compound & system & functional & remark & O K-edge absorption onset at a cross section of 0.25 Mb [eV] & O K-edge XAS centroid (528–548 eV) [eV] & X-ray absorption peak energy E$_p$ (O K edge, 1st of 3 peaks) [eV] & O K-edge XAS peak position (peak 2 of 3) [eV] & E$_{peak}$ (O K-edge absorption, peak 3 of 3) [eV] \\
\hline
amorphous In-Ga-Zn oxide (In:Ga:Zn = 10:1:1) & O atom (neighbours In at 2.13 Å (which has 6 O), In at 2.16 Å (6 O), In at 2.28 Å (6 O), In at 2.30 Å (6 O)), defect-free, quenched sample 6, 1 eV broadening, energy scale calibrated to ZnO's measured peak & r²SCAN with half a core hole & such values missed their lab check; a learned potential made the glass & 531.22 & 538.23 & 533.3 & 537.8 & 539.7 \\